DFT results

With r2SCAN, we obtain for the Σ13 (320)[001] symmetric tilt grain boundary in CsCl-type IrAl (remark: not checked against measurements) a grain-boundary energy γGB of 1.574 J/m^2 and an excess volume per area, ΔV/A of 0.47 Å.

Calculations on Ru (hcp) bicrystal with a (11-27) symmetric tilt boundary, rotation axis [1-100] with PBEsol (remark: the same calculation in r2SCAN missed its lab check) yield a grain-boundary energy, γGB of 2.298 J/m^2.

With RPBE, we obtain for the (-6 6 7)//(-7 7 5) asymmetric tilt boundary between CsCl-type RuAl grains misoriented by 12.7° about [110] (remark: not checked against measurements) a grain-boundary energy γGB of 1.25 J/m^2.

Calculations on the Σ13 (31-40)[0001] symmetric tilt grain boundary in hcp Re with r2SCAN (remark: this method missed its lab check) yield a grain-boundary energy γGB of 1.535 J/m^2 and an excess volume per area, ΔV/A of 0.32 Å.